DFT results

We ran DFT-r2SCAN on Cd₃Mg₂SeTe₄ (I4̄m2, tetragonal) and found that its atomic volume is 33.0 A^3/atom.
We ran mBJ on SrSbAsO₆ (P312, trigonal) and found that its electron effective mass is 0.59 m₀.
We ran DFT (LDA) on GeSSe (P2₁/c, monoclinic) (remark: doubtful) and found that its directional harmonic mean hole mass ⟨1/mh*⟩⁻¹ is 0.564 m₀.
When LaYRu₂Co₂B₄ (C222, orthorhombic) ([100] axis strained uniaxially by +0.75%) is calculated with DFT-r2SCAN (remark: without LO-TO splitting), the highest phonon wavenumber at q = 0 (without LO–TO splitting) is 727 cm⁻¹.
We ran DFT-r2SCAN on GeSiC₂ (P4̄m2, tetragonal) (at 4 gigapascals) and found that its atomic volume is 10.9 A^3/atom.
When Z-phase TaCrN (P4/nmm, tetragonal) is calculated with DFT-PBEsol, the atomic volume is 10.9 A^3/atom.
We ran DFT-PBEsol on RbNaZrF₆ (rubidium sodium zirconium fluoride) (P312, trigonal) and found that its Voigt–Reuss–Hill shear modulus is 9.11 GPa, its Young's modulus (Voigt–Reuss–Hill average) is 23.77 GPa, its C11 is 39.31 GPa, its C12 is 20.78 GPa and its C13 is 13.06 GPa.
When Al₄NAs₂Sb (I4̄, tetragonal) is calculated with DFT-r2SCAN (remark: doubtful), the directional harmonic mean hole mass ⟨1/mh*⟩⁻¹ is 0.359 m₀.
When YFe₂Zn intermetallic (R3m, rhombohedral) is calculated with PET-OMat-S (machine-learned potential), the formation energy per atom is -0.06 eV atom⁻¹.
We ran r2SCAN+D4 on AlBNP (Pmm2, orthorhombic) ((010)-plane biaxial strain: -2%) (remark: doubtful) and found that its ΔE vs. the undeformed cell is 7.198 meV/atom.
We ran DFT-HSE06 on Mg2HfTiN4 (P2/m) and found that its computed bandgap energy is 1.58 eV.
When Y2Se2Te (P-3m1) is calculated with TASK, the computed bandgap energy is 2.45 eV.